With DFT-r2SCAN, we obtain for high-temperature monoclinic BiPO4 (at T = 600 K) a cubic forces at classical thermal displacements percent of harmonic of 18, a four phonon percent of heat carrying phonons scattering of 25 and a tunnelling percent of conductivity of 23.